amorphous In-Zn-O with In:Zn = 1:1, H atom (of a hydroxyl; nearest O at 0.985 and 2.55 Å; its O has Zn at 1.99 Å (which has 4 O), Zn at 2.02 Å (5 O), Zn at 2.08 Å (4 O)) at interstitial H (charge -1; as a hydroxyl; nearest metals In at 2.2 Å, Zn at 2.3 Å, Zn at 2.3 Å, Zn at 2.5 Å and Zn at 2.8 Å); LAK on r2SCAN geometries (remark: such values missed their lab check, which had only other elements; a learned potential made the glass; it may ionize in a larger cell; metals trap two of the electrons, and in HSE06 such forms are almost never as stable as charge +1); ²H quadrupole coupling constant C_Q: 0.244 MHz; EFG asymmetry parameter η: 0.02
a-In–Ga–Zn–O with cation ratio In:Ga:Zn = 5:1:6, H atom (neighbours Zn at 1.59 Å (which has 3 O), Zn at 1.68 Å (4 O); nearest O at 2.30 and 2.51 Å) at an O vacancy with one H 2.5 Å away (charge -1; as H on metal; the missing O was bonded to 2 In and 2 Zn; the metals nearest to the vacant site are In at 1.6 Å, In at 1.9 Å, In at 2.5 Å, Zn at 2.5 Å and Zn at 2.8 Å); HSE06 on r2SCAN geometries (remark: such values missed their lab check, which had only other elements; a learned potential made the glass; it may ionize in a larger cell; metals trap two of the electrons, and in HSE06 such forms are almost never as stable as charge +1; includes a lasting rearrangement of the glass); ²H quadrupole coupling constant C_Q: 0.072 MHz; EFG asymmetry parameter η: 0.41
amorphous In-Zn-O with In:Zn = 2:1, H atom (of a hydroxyl; nearest O at 0.992 and 1.74 Å; its O has In at 2.14 Å (which has 5 O), In at 2.24 Å (6 O)) at two interstitial H from a split H2 (charge 0; as one H on metal and a hydroxyl; the metals nearest to either H are Zn at 1.6 Å, Zn at 1.7 Å, In at 2.6 Å, Zn at 2.6 Å and In at 2.6 Å); DFT (r2SCAN) (remark: such values missed their lab check, which had only other elements; a learned potential made the glass); ²H quadrupole coupling constant C_Q: 0.212 MHz; EFG asymmetry parameter η: 0.05
amorphous In-Ga-O with In:Ga = 1:1, H atom (neighbours Ga at 1.54 Å (which has 3 O), In at 2.02 Å (6 O); nearest O at 2.27 and 2.38 Å) at an O vacancy with one H 3.2 Å away (charge -1; as H on metal; the missing O was bonded to 1 In and 2 Ga; the metals nearest to the vacant site are In at 1.7 Å, Ga at 1.7 Å, Ga at 2.2 Å, Ga at 2.6 Å and Ga at 3.5 Å); LAK on r2SCAN geometries (remark: such values missed their lab check, which had only other elements; a learned potential made the glass; metals trap two of the electrons, and in HSE06 such forms are almost never as stable as charge +1; includes a lasting rearrangement of the glass); ²H quadrupole coupling constant C_Q: 0.096 MHz; EFG asymmetry parameter η: 0.22
amorphous Ga-Zn-O with Ga:Zn = 5:1, H atom (of a hydroxyl; nearest O at 0.970 and 2.35 Å; its O has Ga at 2.01 Å (which has 4 O), Ga at 2.01 Å (3 O)) at interstitial H (charge -1; as a hydroxyl; nearest metals Ga at 2.4 Å, Ga at 2.5 Å, Ga at 2.6 Å, Ga at 3.1 Å and Ga at 3.2 Å); HSE06 on r2SCAN geometries (remark: such values missed their lab check, which had only other elements; a learned potential made the glass; metals trap two of the electrons; includes a lasting rearrangement of the glass); ²H quadrupole coupling constant C_Q: 0.291 MHz; EFG asymmetry parameter η: 0.04
amorphous In-Ga-Zn oxide (In:Ga:Zn = 1:1:2), H atom (of a hydroxyl; nearest O at 1.002 and 1.67 Å; its O has Ga at 1.87 Å (which has 4 O), Zn at 1.94 Å (4 O)) at interstitial H (charge -1; as a hydroxyl; nearest metals Ga at 2.3 Å, Zn at 2.4 Å, In at 3.0 Å, Ga at 3.1 Å and In at 3.1 Å); LAK on r2SCAN geometries (remark: such values missed their lab check, which had only other elements; a learned potential made the glass; it may ionize in a larger cell; metals trap two of the electrons, and in HSE06 such forms are almost never as stable as charge +1); ²H quadrupole coupling constant C_Q: 0.185 MHz; EFG asymmetry parameter η: 0.15
a-In–Ga–Zn–O with cation ratio In:Ga:Zn = 1:2:1, H atom (neighbours Ga at 1.58 Å (which has 3 O), Ga at 1.98 Å (4 O); nearest O at 2.35 and 2.54 Å) at an O vacancy with one H 2.4 Å away (charge -1; as H on metal; the missing O was bonded to 3 Ga; the metals nearest to the vacant site are Ga at 1.4 Å, Zn at 2.0 Å, Ga at 2.3 Å, Zn at 3.0 Å and Ga at 3.2 Å); HSE06 on r2SCAN geometries (remark: such values missed their lab check, which had only other elements; a learned potential made the glass; metals trap two of the electrons, and in HSE06 such forms are almost never as stable as charge +1); ²H quadrupole coupling constant C_Q: 0.072 MHz; EFG asymmetry parameter η: 0.34
amorphous In-Zn oxide (In:Zn = 5:1), H atom (neighbours In at 1.95 Å (which has 5 O), In at 1.98 Å (5 O), In at 2.18 Å (5 O); nearest O at 2.74 and 2.74 Å) at an O vacancy holding one H (charge +1; as H on metal; the missing O was bonded to 3 In; nearest metals In at 1.9 Å, In at 2.0 Å, In at 2.1 Å, In at 3.6 Å and In at 3.7 Å); LAK on r2SCAN geometries (remark: such values missed their lab check, which had only other elements; a learned potential made the glass); ²H quadrupole coupling constant C_Q: 0.042 MHz; EFG asymmetry parameter η: 0.88
amorphous In-Ga oxide (In:Ga = 1:2), H atom (of a hydroxyl; nearest O at 0.976 and 2.17 Å; its O has Ga at 1.87 Å (which has 4 O), Ga at 1.96 Å (6 O)) at interstitial H (charge +1; as a hydroxyl; nearest metals Ga at 2.4 Å, Ga at 2.5 Å, In at 3.0 Å, Ga at 3.2 Å and Ga at 3.3 Å); LAK on r2SCAN geometries (remark: such values missed their lab check, which had only other elements; a learned potential made the glass; includes a lasting rearrangement of the glass); ²H quadrupole coupling constant C_Q: 0.264 MHz; EFG asymmetry parameter η: 0.06
amorphous In-Zn oxide (In:Zn = 1:2), H atom (of a hydroxyl; nearest O at 1.031 and 1.48 Å; its O has Zn at 1.92 Å (which has 4 O), Zn at 2.02 Å (4 O), In at 2.34 Å (6 O)) at interstitial H (charge +1; as a hydroxyl; nearest metals Zn at 2.3 Å, Zn at 2.4 Å, Zn at 2.5 Å, In at 2.6 Å and Zn at 2.7 Å); HSE06 on r2SCAN geometries (remark: such values missed their lab check, which had only other elements; a learned potential made the glass; includes a lasting rearrangement of the glass); ²H quadrupole coupling constant C_Q: 0.128 MHz; EFG asymmetry parameter η: 0.03
amorphous Ga-Zn-O with Ga:Zn = 1:1, H atom (of a hydroxyl; nearest O at 1.028 and 1.54 Å; its O has Zn at 1.99 Å (which has 4 O), Zn at 2.01 Å (4 O), Zn at 2.04 Å (4 O)) at interstitial H (charge -1; as a hydroxyl; nearest metals Zn at 2.2 Å, Zn at 2.3 Å, Zn at 2.4 Å, Zn at 2.5 Å and Zn at 2.8 Å); DFT (r2SCAN) (remark: such values missed their lab check, which had only other elements; a learned potential made the glass; metals trap two of the electrons; includes a lasting rearrangement of the glass); ²H quadrupole coupling constant C_Q: 0.138 MHz; EFG asymmetry parameter η: 0.09
a-In–Ga–Zn–O with cation ratio In:Ga:Zn = 4:1:1, H atom (neighbours In at 1.95 Å (which has 5 O), In at 2.03 Å (5 O); nearest O at 2.72 and 2.76 Å) at an O vacancy holding two H (charge +2; as one H on metal and a hydroxyl; the missing O was bonded to 4 In; nearest metals In at 2.1 Å, In at 2.3 Å, In at 2.5 Å, In at 2.6 Å and Ga at 3.3 Å); LAK on r2SCAN geometries (remark: such values missed their lab check, which had only other elements; a learned potential made the glass); ²H quadrupole coupling constant C_Q: -0.027 MHz; EFG asymmetry parameter η: 0.62
amorphous In-Ga oxide (In:Ga = 3:1), H atom (neighbours Ga at 1.56 Å (which has 3 O), In at 2.30 Å (5 O); nearest O at 2.67 and 2.69 Å) at an O vacancy holding one H (charge -1; as H on metal; the missing O was bonded to 2 In and 2 Ga; nearest metals Ga at 1.8 Å, In at 2.3 Å, In at 2.6 Å, Ga at 3.4 Å and Ga at 3.5 Å); HSE06 on r2SCAN geometries (remark: such values missed their lab check, which had only other elements; a learned potential made the glass; the structure isn't a minimum in HSE06; it may ionize in a larger cell; metals trap two of the electrons, and in HSE06 such forms are almost never as stable as charge +1; includes a lasting rearrangement of the glass); ²H quadrupole coupling constant C_Q: 0.081 MHz; EFG asymmetry parameter η: 0.16
a-In–Ga–Zn–O with cation ratio In:Ga:Zn = 2:1:3, H atom (neighbours Ga at 1.55 Å (which has 3 O), Zn at 1.97 Å (4 O); nearest O at 2.46 and 2.68 Å) at an O vacancy with one H 2.2 Å away (charge -1; as H on metal; the missing O was bonded to 1 Ga and 2 Zn; the metals nearest to the vacant site are In at 1.6 Å, In at 1.8 Å, Ga at 2.5 Å, Zn at 2.6 Å and Zn at 3.2 Å); LAK on r2SCAN geometries (remark: such values missed their lab check, which had only other elements; a learned potential made the glass; the structure isn't a minimum in HSE06; metals trap two of the electrons, and in HSE06 such forms are almost never as stable as charge +1; includes a lasting rearrangement of the glass); ²H quadrupole coupling constant C_Q: 0.093 MHz; EFG asymmetry parameter η: 0.10
amorphous Ga-Zn-O with Ga:Zn = 1:5, H atom (neighbours Zn at 1.61 Å (which has 4 O), Zn at 1.62 Å (3 O); nearest O at 2.58 and 2.71 Å) at interstitial H (charge -1; as H on metal; nearest metals Zn at 1.6 Å, Zn at 1.6 Å, Zn at 2.8 Å, Zn at 2.9 Å and Zn at 3.2 Å); LAK on r2SCAN geometries (remark: such values missed their lab check, which had only other elements; a learned potential made the glass; usually not the lowest form at this charge; includes a lasting rearrangement of the glass); ²H quadrupole coupling constant C_Q: 0.097 MHz; EFG asymmetry parameter η: 0.19
amorphous Ga-Zn-O with Ga:Zn = 1:2, H atom (of a hydroxyl; nearest O at 0.979 and 1.89 Å; its O has Zn at 2.04 Å (which has 4 O), Zn at 2.05 Å (4 O), Zn at 2.12 Å (4 O)) at interstitial H (charge +1; as a hydroxyl; nearest metals Zn at 2.3 Å, Zn at 2.4 Å, Ga at 2.5 Å, Zn at 2.5 Å and Zn at 2.5 Å); LAK on r2SCAN geometries (remark: such values missed their lab check, which had only other elements; a learned potential made the glass); ²H quadrupole coupling constant C_Q: 0.249 MHz; EFG asymmetry parameter η: 0.08